Zr2TiAgC [P4/mmm] by DFT-r2SCAN -> unscreened plasma frequency 3.39 eV, root mean square (RMS) electron velocity on the Fermi surface 3.82 ×10⁵ m/s, ρ0 × λ 17.1 ×10⁻¹⁶ Ω m², minimum plasma energy ħω_p 3.10 eV, plasma frequency along the direction where it is highest 3.52 eV, figure of merit ρλ along the optimal transport axis 16.4 ×10⁻¹⁶ Ω m²
Mg₂Ir₅GeB₂ [P4/mbm, No. 127] by DFT-r2SCAN -> unscreened plasma frequency 3.84 eV, root mean square (RMS) electron velocity on the Fermi surface 7.79 ×10⁵ m/s, ρ0 × λ 27.4 ×10⁻¹⁶ Ω m², minimum plasma energy ħω_p 3.12 eV, plasma frequency along the direction where it is highest 4.98 eV, figure of merit ρλ along the optimal transport axis 16.9 ×10⁻¹⁶ Ω m²
La₂Mg₆Si₃ [P-62m, No. 189] by DFT-r2SCAN -> unscreened plasma frequency 1.35 eV, root mean square (RMS) electron velocity on the Fermi surface 3.42 ×10⁵ m/s, ρ0 × λ 99.9 ×10⁻¹⁶ Ω m², minimum plasma energy ħω_p 1.27 eV, plasma frequency along the direction where it is highest 1.51 eV, figure of merit ρλ along the optimal transport axis 84.1 ×10⁻¹⁶ Ω m²
Ca2Rh2Zn [Immm] by DFT-r2SCAN -> unscreened plasma frequency 4.05 eV, root mean square (RMS) electron velocity on the Fermi surface 5.56 ×10⁵ m/s, ρ0 × λ 17.7 ×10⁻¹⁶ Ω m², minimum plasma energy ħω_p 3.01 eV, plasma frequency along the direction where it is highest 4.78 eV, figure of merit ρλ along the optimal transport axis 13.7 ×10⁻¹⁶ Ω m²
Ba₂PdO₂F₂ [I4/mmm, No. 139] by DFT-r2SCAN -> unscreened plasma frequency 2.04 eV, root mean square (RMS) electron velocity on the Fermi surface 2.67 ×10⁵ m/s, ρ0 × λ 49.4 ×10⁻¹⁶ Ω m², minimum plasma energy ħω_p 0.05 eV, plasma frequency along the direction where it is highest 2.50 eV, figure of merit ρλ along the optimal transport axis 33.0 ×10⁻¹⁶ Ω m²
CaY₇ [Fm-3m, No. 225] by DFT-r2SCAN -> unscreened plasma frequency 1.93 eV, root mean square (RMS) electron velocity on the Fermi surface 2.25 ×10⁵ m/s, ρ0 × λ 31.3 ×10⁻¹⁶ Ω m²
VCuZn₆ [P4/mmm, No. 123] by DFT-r2SCAN -> unscreened plasma frequency 3.48 eV, root mean square (RMS) electron velocity on the Fermi surface 3.93 ×10⁵ m/s, ρ0 × λ 17.5 ×10⁻¹⁶ Ω m², minimum plasma energy ħω_p 3.39 eV, plasma frequency along the direction where it is highest 3.53 eV, figure of merit ρλ along the optimal transport axis 16.5 ×10⁻¹⁶ Ω m²
Pd₄Ga [Fdd2, No. 43] by DFT-r2SCAN -> unscreened plasma frequency 3.90 eV, root mean square (RMS) electron velocity on the Fermi surface 4.32 ×10⁵ m/s, ρ0 × λ 15.2 ×10⁻¹⁶ Ω m², minimum plasma energy ħω_p 3.77 eV, plasma frequency along the direction where it is highest 4.03 eV, figure of merit ρλ along the optimal transport axis 14.5 ×10⁻¹⁶ Ω m²
RhTe2 [Pa-3] by DFT-r2SCAN -> unscreened plasma frequency 4.01 eV, root mean square (RMS) electron velocity on the Fermi surface 4.69 ×10⁵ m/s, ρ0 × λ 15.0 ×10⁻¹⁶ Ω m²
Cu₆GaGe [P-6m2, No. 187] by DFT-r2SCAN -> unscreened plasma frequency 7.42 eV, root mean square (RMS) electron velocity on the Fermi surface 9.36 ×10⁵ m/s, ρ0 × λ 8.72 ×10⁻¹⁶ Ω m², minimum plasma energy ħω_p 7.13 eV, plasma frequency along the direction where it is highest 7.96 eV, figure of merit ρλ along the optimal transport axis 7.79 ×10⁻¹⁶ Ω m²
Ti3Ru4Al [R-3m] by DFT-r2SCAN -> unscreened plasma frequency 4.01 eV, root mean square (RMS) electron velocity on the Fermi surface 4.18 ×10⁵ m/s, ρ0 × λ 14.6 ×10⁻¹⁶ Ω m², minimum plasma energy ħω_p 3.94 eV, plasma frequency along the direction where it is highest 4.16 eV, figure of merit ρλ along the optimal transport axis 13.1 ×10⁻¹⁶ Ω m²
Sr2Zn3Ga [Cm] by DFT-r2SCAN -> unscreened plasma frequency 3.51 eV, root mean square (RMS) electron velocity on the Fermi surface 5.03 ×10⁵ m/s, ρ0 × λ 23.1 ×10⁻¹⁶ Ω m², minimum plasma energy ħω_p 2.79 eV, plasma frequency along the direction where it is highest 4.03 eV, figure of merit ρλ along the optimal transport axis 17.6 ×10⁻¹⁶ Ω m²
Sc₄CoCu₂Al [R-3m, No. 166] by DFT-r2SCAN -> unscreened plasma frequency 3.73 eV, root mean square (RMS) electron velocity on the Fermi surface 3.85 ×10⁵ m/s, ρ0 × λ 14.3 ×10⁻¹⁶ Ω m², minimum plasma energy ħω_p 3.42 eV, plasma frequency along the direction where it is highest 3.88 eV, figure of merit ρλ along the optimal transport axis 13.4 ×10⁻¹⁶ Ω m²
Sc₅Ge₃ [P6₃/mcm, No. 193] by DFT-r2SCAN -> unscreened plasma frequency 1.69 eV, root mean square (RMS) electron velocity on the Fermi surface 1.98 ×10⁵ m/s, ρ0 × λ 35.9 ×10⁻¹⁶ Ω m², minimum plasma energy ħω_p 1.67 eV, plasma frequency along the direction where it is highest 1.73 eV, figure of merit ρλ along the optimal transport axis 29.8 ×10⁻¹⁶ Ω m²
Sc₃Fe₂Ge₇ [Cmmm, No. 65] by DFT-r2SCAN -> unscreened plasma frequency 2.58 eV, root mean square (RMS) electron velocity on the Fermi surface 2.97 ×10⁵ m/s, ρ0 × λ 23.9 ×10⁻¹⁶ Ω m², minimum plasma energy ħω_p 1.86 eV, plasma frequency along the direction where it is highest 3.07 eV, figure of merit ρλ along the optimal transport axis 17.9 ×10⁻¹⁶ Ω m²
Mg₂Ag₃Zn₃ [Pmmm, No. 47] by DFT-r2SCAN -> unscreened plasma frequency 8.06 eV, root mean square (RMS) electron velocity on the Fermi surface 12.9 ×10⁵ m/s, ρ0 × λ 10.2 ×10⁻¹⁶ Ω m², minimum plasma energy ħω_p 7.74 eV, plasma frequency along the direction where it is highest 8.27 eV, figure of merit ρλ along the optimal transport axis 9.61 ×10⁻¹⁶ Ω m²
BaLaMg₁₇ [R3m, No. 160] by DFT-r2SCAN -> unscreened plasma frequency 2.82 eV, root mean square (RMS) electron velocity on the Fermi surface 3.94 ×10⁵ m/s, ρ0 × λ 26.6 ×10⁻¹⁶ Ω m², minimum plasma energy ħω_p 2.76 eV, plasma frequency along the direction where it is highest 2.93 eV, figure of merit ρλ along the optimal transport axis 24.7 ×10⁻¹⁶ Ω m²
MgPdCu₄ [F-43m, No. 216] by DFT-r2SCAN -> unscreened plasma frequency 6.31 eV, root mean square (RMS) electron velocity on the Fermi surface 7.75 ×10⁵ m/s, ρ0 × λ 9.99 ×10⁻¹⁶ Ω m²
Pt₂B [P2₁/c, No. 14] by DFT-r2SCAN -> unscreened plasma frequency 5.81 eV, root mean square (RMS) electron velocity on the Fermi surface 8.06 ×10⁵ m/s, ρ0 × λ 12.5 ×10⁻¹⁶ Ω m², minimum plasma energy ħω_p 5.43 eV, plasma frequency along the direction where it is highest 6.11 eV, figure of merit ρλ along the optimal transport axis 11.8 ×10⁻¹⁶ Ω m²
CaZnPb [P6₃/mmc, No. 194] by DFT-r2SCAN -> unscreened plasma frequency 1.52 eV, root mean square (RMS) electron velocity on the Fermi surface 5.65 ×10⁵ m/s, ρ0 × λ 128 ×10⁻¹⁶ Ω m², minimum plasma energy ħω_p 0.78 eV, plasma frequency along the direction where it is highest 1.78 eV, figure of merit ρλ along the optimal transport axis 96.7 ×10⁻¹⁶ Ω m²
Co₃ZnAl₂ [P4/mmm, No. 123] by DFT-r2SCAN -> unscreened plasma frequency 3.86 eV, root mean square (RMS) electron velocity on the Fermi surface 4.46 ×10⁵ m/s, ρ0 × λ 15.6 ×10⁻¹⁶ Ω m², minimum plasma energy ħω_p 3.18 eV, plasma frequency along the direction where it is highest 4.16 eV, figure of merit ρλ along the optimal transport axis 13.4 ×10⁻¹⁶ Ω m²
Y5PdS4 [C2/m] by DFT-r2SCAN -> unscreened plasma frequency 2.78 eV, root mean square (RMS) electron velocity on the Fermi surface 3.84 ×10⁵ m/s, ρ0 × λ 27.1 ×10⁻¹⁶ Ω m², minimum plasma energy ħω_p 1.93 eV, plasma frequency along the direction where it is highest 3.18 eV, figure of merit ρλ along the optimal transport axis 20.9 ×10⁻¹⁶ Ω m²
Ti8AlSn2 [C2/m] by DFT-r2SCAN -> unscreened plasma frequency 1.43 eV, root mean square (RMS) electron velocity on the Fermi surface 1.39 ×10⁵ m/s, ρ0 × λ 36.3 ×10⁻¹⁶ Ω m², minimum plasma energy ħω_p 1.06 eV, plasma frequency along the direction where it is highest 1.78 eV, figure of merit ρλ along the optimal transport axis 24.5 ×10⁻¹⁶ Ω m²
Ca₂ScPt₄Al₃ [P-4m2, No. 115] by DFT-r2SCAN -> unscreened plasma frequency 3.47 eV, root mean square (RMS) electron velocity on the Fermi surface 3.99 ×10⁵ m/s, ρ0 × λ 17.5 ×10⁻¹⁶ Ω m², minimum plasma energy ħω_p 2.00 eV, plasma frequency along the direction where it is highest 4.01 eV, figure of merit ρλ along the optimal transport axis 13.1 ×10⁻¹⁶ Ω m²
ZrTiAgAu [P4mm] by DFT-r2SCAN -> unscreened plasma frequency 3.39 eV, root mean square (RMS) electron velocity on the Fermi surface 3.78 ×10⁵ m/s, ρ0 × λ 17.4 ×10⁻¹⁶ Ω m², minimum plasma energy ħω_p 2.93 eV, plasma frequency along the direction where it is highest 3.59 eV, figure of merit ρλ along the optimal transport axis 15.1 ×10⁻¹⁶ Ω m²
NiSbTe [Pmn2₁, No. 31] by DFT-r2SCAN -> unscreened plasma frequency 4.36 eV, root mean square (RMS) electron velocity on the Fermi surface 5.23 ×10⁵ m/s, ρ0 × λ 14.5 ×10⁻¹⁶ Ω m², minimum plasma energy ħω_p 4.17 eV, plasma frequency along the direction where it is highest 4.64 eV, figure of merit ρλ along the optimal transport axis 12.8 ×10⁻¹⁶ Ω m²
CaZn₆Ga₂ [P4/mmm, No. 123] by DFT-r2SCAN -> unscreened plasma frequency 6.63 eV, root mean square (RMS) electron velocity on the Fermi surface 10.9 ×10⁵ m/s, ρ0 × λ 12.7 ×10⁻¹⁶ Ω m², minimum plasma energy ħω_p 6.41 eV, plasma frequency along the direction where it is highest 7.07 eV, figure of merit ρλ along the optimal transport axis 11.2 ×10⁻¹⁶ Ω m²
Sr₃Pd₄Si₂ [C2/m, No. 12] by DFT-r2SCAN -> unscreened plasma frequency 3.18 eV, root mean square (RMS) electron velocity on the Fermi surface 4.30 ×10⁵ m/s, ρ0 × λ 22.7 ×10⁻¹⁶ Ω m², minimum plasma energy ħω_p 1.67 eV, plasma frequency along the direction where it is highest 4.03 eV, figure of merit ρλ along the optimal transport axis 14.3 ×10⁻¹⁶ Ω m²
Ba₂AgSi₃ [Fmmm, No. 69] by DFT-r2SCAN -> unscreened plasma frequency 0.99 eV, root mean square (RMS) electron velocity on the Fermi surface 2.34 ×10⁵ m/s, ρ0 × λ 137 ×10⁻¹⁶ Ω m², minimum plasma energy ħω_p 0.81 eV, plasma frequency along the direction where it is highest 1.26 eV, figure of merit ρλ along the optimal transport axis 92.0 ×10⁻¹⁶ Ω m²
HfCrZn₄ [F-43m, No. 216] by DFT-r2SCAN -> unscreened plasma frequency 2.70 eV, root mean square (RMS) electron velocity on the Fermi surface 2.49 ×10⁵ m/s, ρ0 × λ 20.1 ×10⁻¹⁶ Ω m², transport spin polarization Pt -100 %
Nb3RuB7 [Cmcm] by DFT-r2SCAN -> unscreened plasma frequency 3.86 eV, root mean square (RMS) electron velocity on the Fermi surface 4.66 ×10⁵ m/s, ρ0 × λ 16.7 ×10⁻¹⁶ Ω m², minimum plasma energy ħω_p 3.46 eV, plasma frequency along the direction where it is highest 4.17 eV, figure of merit ρλ along the optimal transport axis 14.3 ×10⁻¹⁶ Ω m²
Nb₂Ga₃ [P4/m, No. 83] by DFT-r2SCAN -> unscreened plasma frequency 3.24 eV, root mean square (RMS) electron velocity on the Fermi surface 3.63 ×10⁵ m/s, ρ0 × λ 18.3 ×10⁻¹⁶ Ω m², minimum plasma energy ħω_p 3.17 eV, plasma frequency along the direction where it is highest 3.39 eV, figure of merit ρλ along the optimal transport axis 16.3 ×10⁻¹⁶ Ω m²